Simulation summary

Within r²SCAN, Ca3Ni2GeSi3O15 (space group P-1) is found to have a volumetric mass density of 4.10 g/cm³, a decomposition energy (negative if stable) of 58 meV/atom and a cohesive energy of the solid of 5.61 eV atom⁻¹.